Simulation summary

Calculations on Y5Cu4Al in P4/mmm with PET-OMat-S (machine-learned potential) yield a lowest optical phonon at the zone centre (negative if imaginary) of 46.44 cm⁻¹. With optPBE-vdW, we obtain for monoclinic Al4Cu3Ag2Ti (010) in Cm, monoclinic (4.1 Å film) a density of states within about 0.2 eV of the Fermi level of 0.605 states/eV per atom. Calculations on monoclinic Ni3Pt4Ta2 (001) in C2/m, monoclinic (15.1 Å film) with HISS (remark: doubtful: it includes the strain energy of another functional's geometry) yield a surface energy of 2.6 J/m2. With r2SCAN meta-GGA, we obtain for Au_Sn in orthorhombic SnCd2O4 in Pbam, orthorhombic (1 in 4) (remark: doubtful) a calculated widest gap near the Fermi level of 0.560 eV.